We ran r2SCAN+rVV10 with independent particles and HSE06's gap, where absorption reaches 1 per μm on KZnP (P6$_3$/mmc) and found that its photon energy at which absorption reaches 1 per μm is 1.81 eV.
When LiAlGeO$_4$ (R3) is calculated with r2SCAN+rVV10, the lowest optical vibration at Γ is 89 cm⁻¹ and the highest vibration at Γ, with the longitudinal shift is 958 cm⁻¹.
We ran DFT (r2SCAN) on YCuAsI (P$\bar{3}$m1) and found that its volume is 26.1 Å³/atom.
When CsTa2O5(OH) (#9) is calculated with at 0 K, r2SCAN, the largest clamped Pockels coefficient r is 23.92 pm/V, the clamped n³r in the best direction is 195.2 pm/V and the largest clamped n³r over the permittivity along the field is 5.55 pm/V.
When SrAuBi (P6$_3$mc) is calculated with linear response in PBEsol, the electron-phonon coupling λ is 0.06.
When CuAl$_2$Se$_3$Br$_2$ (P$\bar{3}$m1) is calculated with r2SCAN+D4, the net magnetic moment is 0.00 μB/atom.
We ran r2SCAN+rVV10 on orthorhombic Sr2Ge (Pnma) and found that its density-of-states mass of the electrons is 0.34 mₑ, its electron mass in the lightest direction is 0.14 mₑ, its electron mass in the heaviest direction is 0.62 mₑ, its electrons' distance to the next band at their edge is 0.37 eV, its density-of-states mass of the holes is 1.74 mₑ and its hole mass in the lightest direction is 0.42 mₑ.
When InGeI$_5$ (P4/n) is calculated with r2SCAN+rVV10, the volume is 40.4 Å³/atom.
We ran DFT-PBEsol on PrPt4B (P6/mmm) and found that its formation energy is -0.78 eV/atom.
When orthorhombic PbHfO$_3$ (Pbam) is calculated with DFT (r2SCAN), the net magnetic moment is 0.00 μB/atom.
We ran PET-MAD, anharmonic (SCPH), static frequency at 300 K, on a structure that the potential relaxed and DFT didn't on SrZnPF (P4/nmm) (temperature: 300) and found that its static frequency of the lowest optical mode at Γ at 300 K by SCPH in a learned potential is 72 cm⁻¹.
When Rb$_2$NiP$_2$ (Cmcm) is calculated with r2SCAN+rVV10, the static dielectric constant is 10.7.
We ran DFT (r2SCAN) on Li$_2$BiInS$_4$ (P2/c) and found that its calculated least direct gap is 1.53 eV.
When SrZnOS (P6$_3$mc) is calculated with r2SCAN+rVV10, the formation energy is -2.08 eV/atom.
We ran r2SCAN+rVV10 on CaSiP$_2$ (Fdd2) and found that its net magnetic moment is 0.00 μB/atom.
We ran DD-RSH-CAM with spin-orbit coupling on anti-CdCl2-type Cs$_2$O and found that its calculated excess of the least direct gap over the band gap by DD-RSH-CAM is 0.68 eV.
When BaBi$_2$ (P2$_1$/m) is calculated with r2SCAN+rVV10, the density is 8.22 g/cm³, the energy above competing phases is -19 meV/atom, the cohesive energy is 3.26 eV/atom and the states at Fermi level is 0.12 per eV per atom.
When Mg7Mo5Rh8 (P4/mmm) is calculated with DFT (r2SCAN), the share of sunlight that a flat surface absorbs is 34 %, the plasmonic quality −ε1/ε2 at 633 nm is 0.41, the reflectance at 633 nm is 62 %, the transmittance of daylight through a film 10 nm thick is 24 %, the contrast of the reflectance between polarisations at 633 nm is 3 points and the ratio of the second-greatest to the greatest of the three principal plasma energies is 1.
We ran DFT (r2SCAN) on HfZrC2 (P4/mmm) and found that its density is 9.54 g/cm³, its energy above competing phases is 5 meV/atom, its cohesive energy is 7.86 eV/atom and its states at Fermi level is 0.12 per eV per atom.
When Na$_2$Cu$_2$ZnTe$_3$ (Imm2) is calculated with DFT (r2SCAN), the density is 5.32 g/cm³ and the cohesive energy is 2.80 eV/atom.
When ordered LiCd$_{0.5}$Zn$_{0.5}$Sb (P$\bar{4}$m2) is calculated with r2SCAN+rVV10, the volume is 22.0 Å³/atom.
When inverse trirutile Cr$_2$WO$_6$ is calculated with r2SCAN+U, the formation energy is -2.32 eV/atom.
When Ba$_2$(O$_2$)F$_2$ (C2/m) is calculated with DFT (r2SCAN), the calculated band gap is 3.86 eV.
We ran DFT (r2SCAN) on CaMnZnP2 (P21/m) and found that its mean electron effective mass is 0.76 m_e.